First-principles data

r2SCAN run on BaAgSn [P4/nmm], neutral missing barium atom (v_{Ba}), 24 atoms per supercell finished: mean outward shift of the defect site's first shell of neighbours = 0.014 Å, largest shift of a host atom = 0.309 Å
r2SCAN run on Ni3AuC [Pm-3m], neutral nickel antisite on the carbon site (Ni_{C}), 35 atoms per supercell finished: mean outward shift of the defect site's first shell of neighbours = 0.197 Å, largest shift of a host atom = 0.712 Å
r2SCAN run on La2Pt3PdSn2 [P3m1], neutral La vacancy (8-fold site), 32-atom cell finished: mean outward shift of the defect site's first shell of neighbours = -0.030 Å, largest shift of a host atom = 0.480 Å
r2SCAN run on Mg2LaSi2 [P4/mmm], neutral silicon antisite on the magnesium site (Si_{Mg}), 40 atoms per supercell finished: mean outward shift of the defect site's first shell of neighbours = -0.025 Å, largest shift of a host atom = 0.090 Å
r2SCAN run on YPd4Zn8 [C2/m], neutral Pd vacancy (site 2 of 2), 26-atom cell finished: mean outward shift of the defect site's first shell of neighbours = -0.063 Å, largest shift of a host atom = 0.198 Å
r2SCAN run on NbCo4Ag [F-43m], neutral cobalt antisite on the silver site (Co_{Ag}), 24 atoms per supercell finished: mean outward shift of the defect site's first shell of neighbours = -0.040 Å, largest shift of a host atom = 0.069 Å
r2SCAN run on AuAg4In7 [Amm2], neutral missing silver atom (v_{Ag}), 24 atoms per supercell finished: mean outward shift of the defect site's first shell of neighbours = -0.082 Å, largest shift of a host atom = 0.239 Å
r2SCAN run on FePtPd2Ni12 [Pmm2], neutral missing nickel atom (v_{Ni}) (site 5 of 8), 32 atoms per supercell finished: mean outward shift of the defect site's first shell of neighbours = -0.019 Å, largest shift of a host atom = 0.076 Å
r2SCAN run on Ga6N5Sb [Pm], neutral Ga vacancy (site 4 of 6), 24-atom cell finished: mean outward shift of the defect site's first shell of neighbours = 0.220 Å, largest shift of a host atom = 0.295 Å
r2SCAN run on PbSnSSe [P2/m], neutral Sn-on-S antisite, 32-atom cell finished: mean outward shift of the defect site's first shell of neighbours = 0.028 Å, largest shift of a host atom = 0.236 Å
r2SCAN run on Ca2TeO5 [C2/c], neutral missing tellurium atom (v_{Te}), 32 atoms per supercell finished: mean outward shift of the defect site's first shell of neighbours = -0.170 Å, largest shift of a host atom = 1.264 Å
PBEsol run on ordered In0.5Al0.5Se [Cc], neutral missing indium atom (v_{In}), 32 atoms per supercell finished: mean outward shift of the defect site's first shell of neighbours = -0.052 Å, largest shift of a host atom = 0.287 Å
r2SCAN run on Ag2ZnAsS4 [I-4], neutral silver antisite on the arsenic site (Ag_{As}), 32 atoms per supercell finished: mean outward shift of the defect site's first shell of neighbours = 0.114 Å, largest shift of a host atom = 0.329 Å
r2SCAN run on HfZr2N [Immm], neutral missing hafnium atom (v_{Hf}), 36 atoms per supercell finished: mean outward shift of the defect site's first shell of neighbours = 0.001 Å, largest shift of a host atom = 0.058 Å
r2SCAN run on NiAg2Al3 [P-6m2], neutral missing aluminum atom (v_{Al}) (3-fold site), 24 atoms per supercell finished: mean outward shift of the defect site's first shell of neighbours = 0.002 Å, largest shift of a host atom = 0.044 Å
r2SCAN run on Sr6SeTe5 [C2/m], neutral Te vacancy (site 1 of 3), 36-atom cell finished: mean outward shift of the defect site's first shell of neighbours = -0.058 Å, largest shift of a host atom = 0.086 Å